Crystal & Case & Theory & Remark & Q$_{Bader}$ of Hf (ground state) [e] & Bader charge on Hf in the core-hole state, including the charge of the hole [e] \\
\hline
amorphous HfO2 with 6.7 OH per nm² & surface Hf atom (bonded to 6 O, and to N of the adsorbate; 3.0 Å below the adsorbate-free surface's top heavy atom) beside reacted Sn(NMe2)4 (turned into C8H25N4Sn (with H from the slab, on Hf and O)), coverage 0.84 per nm² & r²SCAN on r²SCAN+rVV10 geometries & one small patch, and a learned potential made the glass; other products may be lower & 2.66 & 2.78 \\